RbTl2PuBr6 (space group P21/c) | r2SCAN+U | dNN(Pu–Br): 2.88 angstrom | dNN(Tl–Br): 3.26 angstrom | dNN(Rb–Br): 3.35 angstrom
cubic AlRuFeNb (space group F-43m) | r²SCAN | me* (DOS): 0.44 m0 | effective density of states in the conduction band at 300 K: 7.2e+18 per cm³ | energy difference between the first and second conduction bands: 0.38 eV | hole eff. mass: 0.54 m0 | valence-band density-of-states effective mass: 1.2 m0 | Nv at 300 K: 3.2e+19 per cm³
triclinic AgGd3O6 (space group P-1), 155Gd Mössbauer parameters | r²SCAN | ⟨δ⟩ relative to the SmPd3 source: 0.52 mm/s
K2MgZr2S6 (space group C2/m) | r2SCAN+rVV10 | me* (DOS): 2.0 m0 | effective density of states in the conduction band at 300 K: 7e+19 per cm³ | energy difference between the first and second conduction bands: 0.21 eV | hole eff. mass: 0.81 m0 | valence-band density-of-states effective mass: 2.0 m0 | Nv at 300 K: 7.3e+19 per cm³
tetragonal Al2AuHf (space group P4/mmm) | r²SCAN | Re εr at 633 nm wavelength: 1.2 | optical dielectric constant (imaginary part, 633 nm): 19
Pd9Cu2Sb (space group P4/mmm) | r²SCAN | Re εr at 633 nm wavelength: -11 | optical dielectric constant (imaginary part, 633 nm): 19
monoclinic AmB4O8 (space group C2/c) | r2SCAN shifted to the HSE06 gap | refractive index in the long-wavelength limit: 2.18 | clamped-ion dielectric permittivity ε(∞): 4.73 | refractive index at a wavelength of 589 nm: 2.65 | optical anisotropy Δn in the long-wavelength limit: 0.260 | birefringence (λ = 589 nm): 0.839 | absorption threshold for vertical transitions at α = 1 μm⁻¹: 1.91 eV
tetragonal Au5Ca4Sr (space group P4/mmm) | r²SCAN | Re εr at 633 nm wavelength: -4.2 | optical dielectric constant (imaginary part, 633 nm): 4.0
monoclinic CsNdP4O12 (cesium neodymium tetraphosphate) (space group P2_1/c) | r²SCAN | Cs 5p orbital occupancy per atom: 6.0 | DOS-weighted average of E − E_VBM over occupied Cs 5p states: -5.43 eV | Nd 5d orbital occupancy per atom: 1.1 | DOS-weighted average of E − E_VBM over occupied Nd 5d states: -3.36 eV | P 3p orbital occupancy per atom: 1.1 | DOS-weighted average of E − E_VBM over occupied P 3p states: -5.36 eV
trigonal ErSrIO6 (space group P-31c) | r²SCAN | basal-plane hole effective mass: 4.6 m0 | mh* (∥ c): 9.5 m0
triclinic Mn5SnP6O24 (space group P1) | r2SCAN+U | dNN(P–O): 1.49 angstrom | dNN(Mn–O): 1.85 angstrom | dNN(Sn–O): 1.99 angstrom
rhombohedral Cr3MnMg2S8 (space group R-3m) | r²SCAN | saturation magnetization: 0.57 T | spin polarisation at the Fermi level: 100 %
orthorhombic ZnBaOSe (space group Cmcm) | r²SCAN | mean Ba Bader volume: 24.8 Å^3 | mean Zn Bader volume: 12.1 Å^3 | mean O Bader volume: 15.0 Å^3 | mean Se Bader volume: 31.9 Å^3
tetragonal Bi4Ni4Zr2Hf (space group I-42m) | r²SCAN | VB1–VB2 splitting: 0.00 eV
orthorhombic Sr3Tl2O6 (space group Pbam) | r²SCAN | calculated direct band gap with SOC: 1.11 eV
orthorhombic Fe3OF5 (space group Cmmm) | r2SCAN+U | single-crystal elastic constant C11: 202 GPa | single-crystal elastic constant C12: 39.1 GPa | single-crystal elastic constant C13: 106 GPa | single-crystal elastic constant C22: 237 GPa | single-crystal elastic constant C23: 93.4 GPa | single-crystal elastic constant C33: 194 GPa